With DFT (r2SCAN), we obtain for manganese cobalt boride (MnCo<sub>2</sub>B) [Pnma, no. 62] a maximum on-site magnetic moment of 3.04 μ_B, a magnetic polarization J of 1.76 T, an absolute spin polarisation at the Fermi level of 42 % and a min(E<sub>non</sub>-FM) − E<sub>FM</sub> of 130.1 meV per magnetic atom.
Calculations on MnFe2Ge3 [Cmmm] with DFT (r2SCAN) yield an average volume per atom of 14.7 Å3/atom.
With DFT (r2SCAN), we obtain for Pt<sub>7</sub>ZnGa<sub>4</sub> intermetallic [P4mm, no. 99] a ΔH<sub>f</sub> of -0.53 eV atom⁻¹.
Calculations on gadolinium manganese nitride (Gd<sub>2</sub>MnN<sub>3</sub>) [Immm, no. 71] with DFT (r2SCAN) yield a total magnetic moment per atom of 0.00 μB per atom.
Calculations on AgPSe(011) [Pnma, no. 62] with DFT (r2SCAN) yield a surface formation energy of 0.26 J/m^2.
Calculations on CaTa2O4 [Cmcm] with DFT (r2SCAN) yield a crystal density of 9.25 g cm⁻³, an energy relative to the most stable decomposition products of 361 meV atom⁻¹, a cohesion energy of 6.77 eV atom⁻¹ and a DOS at the Fermi level of 0.28 per eV per atom.
With DFT (r2SCAN), we obtain for the (001) surface of Mn2SnN3 [Cmc21] a surface formation energy of 1.11 J/m^2.
With DFT (r2SCAN), we obtain for the (010) surface plane of kyanite (Al<sub>2</sub>SiO<sub>5</sub>) an ionisation energy of 7.46 eV.